DFT results

orthorhombic Lu2Se3 (lutetium(III) selenide) (No. 62) | HSE06 | computed energy band gap 1.18 eV